First-principles data

rev-vdW-DF2 run on trigonal TaReS₂Te₂ (P3m1) finished: density of states within about 0.2 eV of the Fermi level = 0.877 states/eV per atom